| formula | symmetry | case | theory | remark | energy of substitution [eV] |
|---|---|---|---|---|---|
| SnS2 | R-3m, #166 | substitutional calcium impurity at the tin site (Ca_Sn) (site 2 of 2), 1 out of 12 | MS0 | doubtful: it includes the strain energy of another functional's geometry | -0.14 |